ordered Ba0.375Sr0.625Pb2 (Pm) was studied in GGA-PBEsol (remark: doubtful: the result may have an error that comes from the set-up or the analysis), where its Pb-site bond distance averaged over the first neighbor shell equals 3.354 angstrom.

Within r2SCAN+rVV10, TlPbFCl2 (P21/m) is found to have a Pb-site bond distance averaged over the first neighbor shell of 2.181 angstrom.